Simulation summary

formula  case  functional  remark  on-site force constant of Ta (softest direction) [eV/Å²]  on-site force constant of Ta (intermediate direction) [eV/Å²]  on-site force constant of Ta (stiffest direction) [eV/Å²]
wurtzite AlN  tantalum atom occupying an aluminum lattice site (Ta_Al), charge state +1, 1 unpaired electron  HSE06  from a small supercell, whose images affect the defect strongly; the force constants are rough  21.1  23.7  32.3